{"compound": "ZnCa2Sr2", "space_group": "I4/mmm", "method": "r²SCAN", "plasma frequency ωp [eV]": 3.51, "rms Fermi velocity ⟨v_F²⟩^(1/2) [×10⁵ m/s]": 4.17, "λ × ρ0 [×10⁻¹⁶ Ω m²]": 18.3, "minimum plasma frequency [eV]": 3.37, "maximum Drude plasma frequency [eV]": 3.77, "ρλ product along the best axis [×10⁻¹⁶ Ω m²]": 16.7}